Simulation summary

Crystal  Symmetry  System  Functional  Result
Sc2ZnO4  R3m  neutral Sc vacancy (6-fold site), 28-atom cell  hybrid DFT (HSE06)  calculated largest energy gap near the Fermi level 3.029 eV; calculated energy gap between occupied and unoccupied states 0.998 eV; total magnetic moment per cell 3 μB; maximum atom-resolved spin moment 0.728 μB
CaMnAsH  P4/nmm  -  DFT (LDA)  electronic DOS in a window of about ±0.4 eV centered on the Fermi energy 0.587 states/eV per atom; spin polarization P close to the Fermi level -12.26 %; maximum atom-resolved spin moment 3.735 μB
LuPdSn  P31m  Y-on-Lu substitution, 1 out of 9  hybrid DFT (HSE06)  electronic DOS in a window of about ±0.4 eV centered on the Fermi energy 0.333 states/eV per atom
Sc<sub>4</sub>FeCo<sub>3</sub>  -  (100)-oriented slab, approx. thickness: 9 Å, orientation: {110} (parent cubic basis), substitution: Ir for outermost Co  DFT (PBEsol)  total magnetic moment per atom 0.2 μB/atom
KHBr<sub>2</sub>  P6<sub>3</sub>/mmc  (11-20) slab, 7.7 Å slab  hybrid DFT (HSE06)  valence band maximum below the vacuum level 7.0 eV
LuCoH3  Cmcm  (100) surface, 5.3 Å film  hybrid DFT (HSE06)  calculated E<sub>g</sub> 0.0 eV
Ca3Mg2Au3  P63/mcm  neutral Au-on-Mg antisite, 32-atom cell  AM05  electronic DOS in a window of about ±0.4 eV centered on the Fermi energy 0.525 states/eV per atom
Ti3Pd5  P4/mmm  Ni substituting for Ti (next to 9 Pd and 5 Ti), 1 in 12  rMS-RPBEl  electronic DOS in a window of about ±0.4 eV centered on the Fermi energy 0.643 states/eV per atom